Simulation summary

## ZrGa2Ge (I4/mmm)
PET-OMAD-S (machine-learned potential) results
shear modulus (Hill average): 58.47 GPa
Young's modulus (Hill average): 147.4 GPa
elastic constant C11: 193.6 GPa
elastic constant C12: 108.5 GPa
elastic constant C13: 35.87 GPa
elastic constant C33: 188.8 GPa